trigonal Cu3 O4 P1 (0001) surface (#164) by r²SCAN+rVV10 -> valence band maximum below the vacuum level 5.0 eV
orthorhombic B2 Cr1 Ni1 Ta1 (#44) by r2SCAN -> shear modulus G 191 GPa, tensile modulus 465 GPa
orthorhombic O1 Rh1 Y3 (#62) by r2SCAN -> bulk elastic modulus 95 GPa
tetragonal Be1 Ge1 P2 Se2 Zn2 (#115) by r²SCAN, at 300 K with vibrations -> V(300 K) from r2SCAN with phonon contributions 20.07 A^3/atom